Simulation summary

According to Stillinger-Weber (force field), wurtzite CdTe (space group P63mc) (+3% biaxial strain in the (0001) plane) has a lowest optical phonon frequency at Γ (imaginary shown as negative) of 47.24 1/cm.
At the PBE+rVV10L level, NiNbO4 (nickel niobium oxide) (space group Immm) (in the unit cell of FeNbO4) shows a net magnetization of 0.00 μ_B/atom.
According to PET-OMAD-S (machine-learned potential), a sheet of TaTe2 (remark: without LO-TO splitting) has a top zone-centre optical mode of 218 1/cm.
At the GW (G₀W₀@PBE) level, TiO2 (titanium oxide) (space group P4_2/nmc) (in the unit cell of HfO2) shows a theoretical minimum vertical band gap of 3.199 eV. As measured, unstrained TiO2 (anatase, I41/amd) has a smallest direct gap of 3.5 eV.